DFT results

With DFT-LDA, we obtain for InSb (P2₁/m) (remark: doubtful) an electronic density of states near the Fermi level (within about 0.2 eV) of 0.420 states/eV per atom.

With r2SCAN meta-GGA, we obtain for CaAu₃B (P4mm) an electronic density of states near the Fermi level (within about 0.2 eV) of 0.238 states/eV per atom.

Calculations on Sr2Zn3Ge (Pmm2) with DFT (PBEsol) yield an electronic density of states near the Fermi level (within about 0.2 eV) of 0.548 states/eV per atom, a G_Hill of 27.00 GPa, a modulus of elasticity (Hill average) of 67.49 GPa, a polarization-averaged intraband plasma energy of 3.999 eV, a direction-averaged ρλ of 18.07 10⁻¹⁶ Ω m² and a Poisson's ratio (Voigt–Reuss–Hill average) of 0.250.

With DFT (PBEsol), we obtain for La₄Ag₂O (I4/mmm) an electronic density of states near the Fermi level (within about 0.2 eV) of 0.827 states/eV per atom, a G_Hill of 19.62 GPa, a modulus of elasticity (Hill average) of 53.48 GPa, a C11 of 102.6 GPa, a C12 of 37.72 GPa and a C13 of 51.58 GPa.

Calculations on PdNiCuSi (I4̄m2) (same cell size and shape as PdNiCuGa) with TPSS yield an electronic density of states near the Fermi level (within about 0.2 eV) of 0.528 states/eV per atom, an average v_F of 5.379 10⁵ m/s and a highest spin magnetic moment among all atomic sites of 0.000 Bohr magnetons.

Calculations on CuPdP (F4̄3m) with HSE06 hybrid DFT yield an electronic density of states near the Fermi level (within about 0.2 eV) of 0.396 states/eV per atom and an average v_F of 9.786 10⁵ m/s.

With GAM, we obtain for SrPdZnGa₂ (I4̄m2) an electronic density of states near the Fermi level (within about 0.2 eV) of 0.414 states/eV per atom.

Calculations on HfRu₂Ge (Fm3̄m) with optB88-vdW yield an electronic density of states near the Fermi level (within about 0.2 eV) of 0.108 states/eV per atom.

With r2SCAN+rVV10, we obtain for HfZr₂Se₃Te₃ (Cm) an electronic density of states near the Fermi level (within about 0.2 eV) of 0.149 states/eV per atom.

With MS-PBEl, we obtain for VFeSb (P6₃/mmc) an electronic density of states near the Fermi level (within about 0.2 eV) of 0.907 states/eV per atom.

With SCAN, we obtain for AgCuAl₂ (I4̄m2) an electronic density of states near the Fermi level (within about 0.2 eV) of 0.338 states/eV per atom and an average v_F of 9.821 10⁵ m/s.

Calculations on TiMoPt₂Al₄ (Pmmm) with HSE06 hybrid DFT yield an electronic density of states near the Fermi level (within about 0.2 eV) of 0.437 states/eV per atom.

Calculations on CoRh₂Ir (I4̄m2) with r2SCAN meta-GGA yield an electronic density of states near the Fermi level (within about 0.2 eV) of 0.794 states/eV per atom, an average v_F of 4.349 10⁵ m/s, a spin polarisation in the vicinity of the Fermi level of -19.26 % and a highest spin magnetic moment among all atomic sites of 2.152 Bohr magnetons.

With HSE06 hybrid DFT, we obtain for Nb₂Mo₄IrGa (Pm) an electronic density of states near the Fermi level (within about 0.2 eV) of 0.770 states/eV per atom.

Calculations on PtCu3 (R-3m) with DFT (PBEsol) yield an electronic density of states near the Fermi level (within about 0.2 eV) of 0.341 states/eV per atom and an average v_F of 8.520 10⁵ m/s.

Calculations on HfGaSe (P4/nmm) with HSE06 hybrid DFT yield an electronic density of states near the Fermi level (within about 0.2 eV) of 0.301 states/eV per atom, a C11 of 143.5 GPa, a C12 of 155.1 GPa, a C13 of 57.16 GPa, a C33 of 223.0 GPa and a C44 of 77.77 GPa.